First-principles data

ZnInGaSe₄ in I-4, tetragonal | r2SCAN+rVV10 | specific heat c_v at 298 K 0.293 J/g·K
PrEr₃S₆ in P2₁/m, monoclinic | r2SCAN meta-GGA | specific heat c_v at 298 K 0.276 J/g·K